First-principles data

Crystal & System & Functional & Remark & Result \\
\hline
amorphous In-Ga-Zn oxide (In:Ga:Zn = 2:1:2) & Ga atom (bonded to 4 O; 2.93 Å from the defect) at interstitial H (charge +1; as a hydroxyl; nearest metals Ga at 2.3 Å, Zn at 2.4 Å, Ga at 2.5 Å, Ga at 2.9 Å and In at 3.3 Å) & DFT-r2SCAN & such values missed their lab check; a learned potential made the glass; includes a lasting rearrangement of the glass & ⁷¹Ga C_Q 14.0 MHz; quadrupole asymmetry parameter η 0.33 \\
a-InGaZnO$_{4}$ (cooling rate 270 K/ps) & Ga atom (bonded to 4 O at 1.80 to 1.89 Å) (the higher in coupling of 2 such), defect-free, quenched sample 2 & DFT-r2SCAN & such values missed their lab check; a learned potential made the glass & ⁷¹Ga C_Q 19.0 MHz; quadrupole asymmetry parameter η 0.45 \\
amorphous multicomponent oxide with In, Ga and Zn cations in a mole ratio of 3:1:1 & Ga atom (bonded to 4 O; 3.86 Å from the defect) at interstitial H (charge -1; as H on metal; nearest metals Zn at 1.7 Å, In at 1.9 Å, In at 3.0 Å, In at 3.3 Å and Ga at 3.4 Å) & LAK on r2SCAN geometries & such values missed their lab check; a learned potential made the glass; usually not the lowest form at this charge & ⁷¹Ga C_Q 20.1 MHz \\
amorphous indium gallium oxide with an atomic In:Ga ratio of 1:2 & Ga atom (bonded to 4 O and 1 H; to 5 O without the defect; 1.80 Å from the defect) at an O vacancy holding one H (charge -1; as H on metal; the missing O was bonded to 4 Ga; nearest metals Ga at 1.7 Å, Ga at 2.0 Å, Ga at 2.2 Å, Ga at 2.2 Å and Ga at 3.3 Å) & DFT-r2SCAN & such values missed their lab check; a learned potential made the glass; it may ionize in a larger cell; metals trap two of the electrons, and in HSE06 such forms are almost never as stable as charge +1 & ⁷¹Ga C_Q 14.9 MHz; quadrupole asymmetry parameter η 0.71 \\
amorphous multicomponent oxide with In, Ga and Zn cations in a mole ratio of 2:1:1 & Ga atom (bonded to 4 O; 2.65 Å from the defect) at interstitial H (charge +1; as a hydroxyl; nearest metals In at 2.5 Å, Ga at 2.7 Å, In at 2.7 Å, In at 2.8 Å and In at 3.1 Å) & HSE06 on r2SCAN geometries & such values missed their lab check; a learned potential made the glass & ⁷¹Ga C_Q -18.9 MHz \\
amorphous multicomponent oxide with In, Ga and Zn cations in a mole ratio of 1:3:2 & Ga atom (bonded to 4 O at 1.83 to 1.87 Å) (the higher in coupling of 2 such), defect-free, quenched sample 5 & LAK on r2SCAN geometries & such values missed their lab check; a learned potential made the glass & ⁷¹Ga C_Q 16.1 MHz \\
amorphous multicomponent oxide with In, Ga and Zn cations in a mole ratio of 1:2:1 & Ga atom (bonded to 4 O; 3.80 Å from the defect) at an O vacancy holding two H (charge +2; as one H on metal and a hydroxyl; the missing O was bonded to 1 In, 2 Ga and 1 Zn; nearest metals Zn at 1.8 Å, In at 2.0 Å, Ga at 2.4 Å, Ga at 2.8 Å and Ga at 3.2 Å) & HSE06 on r2SCAN geometries & such values missed their lab check; a learned potential made the glass; includes a lasting rearrangement of the glass & ⁷¹Ga C_Q 11.2 MHz \\
am-Ga$_{2}$O$_{3}$ & Ga atom (bonded to 4 O; to 5 O without the defect; 1.93 Å from the defect) at an O vacancy (charge 0; the missing O was bonded to 3 Ga; nearest metals Ga at 1.3 Å, Ga at 1.8 Å, Ga at 1.9 Å, Ga at 3.2 Å and Ga at 3.4 Å) & HSE06 on r2SCAN geometries & such values missed their lab check; a learned potential made the glass; includes a lasting rearrangement of the glass & ⁷¹Ga C_Q 41.2 MHz \\
amorphous In-Ga-Zn oxide (In:Ga:Zn = 1:3:6) & Ga atom (bonded to 5 O at 1.82 to 2.05 Å), defect-free, quenched sample 4 & DFT-r2SCAN & such values missed their lab check; a learned potential made the glass & ⁷¹Ga C_Q -16.6 MHz; quadrupole asymmetry parameter η 0.89 \\
amorphous multicomponent oxide with In, Ga and Zn cations in a mole ratio of 2:2:1 & Ga atom (bonded to 4 O at 1.81 to 1.86 Å), defect-free, quenched sample 1 & DFT-r2SCAN & such values missed their lab check; a learned potential made the glass; the sign means little, as η is near 1 & ⁷¹Ga C_Q 18.2 MHz; quadrupole asymmetry parameter η 0.98 \\
amorphous Ga-Zn oxide (Ga:Zn = 5:1) & Ga atom (bonded to 5 O; 2.67 Å from the defect) at an O vacancy holding one H (charge -1; as H on metal; the missing O was bonded to 3 Ga; nearest metals Ga at 1.5 Å, Ga at 1.7 Å, Ga at 2.1 Å, Ga at 3.2 Å and Ga at 3.4 Å) & LAK on r2SCAN geometries & such values missed their lab check; a learned potential made the glass; metals trap two of the electrons, and in HSE06 such forms are almost never as stable as charge +1 & ⁷¹Ga C_Q 12.9 MHz \\
amorphous indium gallium oxide with an atomic In:Ga ratio of 1:1 & Ga atom (bonded to 5 O; 3.68 Å from the defect) at interstitial H (charge -1; as a hydroxyl; nearest metals Ga at 2.5 Å, In at 2.6 Å, Ga at 2.8 Å, In at 3.2 Å and In at 3.3 Å) & LAK on r2SCAN geometries & such values missed their lab check; a learned potential made the glass; metals trap two of the electrons, and in HSE06 such forms are almost never as stable as charge +1 & ⁷¹Ga C_Q 16.8 MHz \\
amorphous In-Ga-Zn oxide (In:Ga:Zn = 3:2:1) & Ga atom (bonded to 6 O at 1.94 to 2.06 Å), defect-free, quenched sample 2 & DFT-r2SCAN & such values missed their lab check; a learned potential made the glass & ⁷¹Ga C_Q 7.0 MHz; quadrupole asymmetry parameter η 0.79 \\
amorphous gallium zinc oxide with an atomic Ga:Zn ratio of 2:1 & Ga atom (bonded to 4 O; 2.36 Å from the defect) at an O vacancy holding one H (charge -1; as H on metal; the missing O was bonded to 3 Ga; nearest metals Ga at 1.8 Å, Ga at 2.4 Å, Ga at 2.5 Å, Ga at 2.6 Å and Zn at 3.0 Å) & DFT-r2SCAN & such values missed their lab check; a learned potential made the glass; metals trap two of the electrons, and in HSE06 such forms are almost never as stable as charge +1 & ⁷¹Ga C_Q 27.3 MHz; quadrupole asymmetry parameter η 0.20 \\
amorphous In-Ga-Zn oxide (In:Ga:Zn = 1:1:4) & Ga atom (bonded to 4 O; 2.99 Å from the defect) at interstitial H (charge -1; as H on metal; nearest metals Zn at 1.7 Å, Zn at 1.7 Å, In at 2.8 Å, Ga at 3.0 Å and Zn at 3.4 Å) & DFT-r2SCAN & such values missed their lab check; a learned potential made the glass; usually not the lowest form at this charge; the sign means little, as η is near 1 & ⁷¹Ga C_Q -6.1 MHz; quadrupole asymmetry parameter η 0.92 \\